Computed values

K3BS3 in P21/c, monoclinic, (100)-oriented surface, terminated by K over S, from the bulk band edges
functional: HSE06
electron affinity: 0.6 eV

Zn3BeS4 in I-42m, (102) surface, ending in S over Zn3BeS2, from the bulk band edges
functional: HSE06
electron affinity: 2.8 eV